compound & system & functional & remark & E$_{act}$ (adsorbed reactants → TS) [eV] & barrier height relative to the separated reactants [eV] \\
\hline
clean m-ZrO$_{2}$ (001) surface & etch step *Zr + *OH + HBr(g) → *Zr-Br + H2O(g) (HBr turning OH into H2O; once the site has reacted with 1 HBr), supercell cross-section 1.07 nm² & RPBE//r2SCAN+rVV10 & not checked against measurements; a lower path may exist; the barrier may be largely the molecule's release from another site; the path doesn't form the gaseous product; the surface is metastable, as it has a lower form & 0.70 & 0.82 \\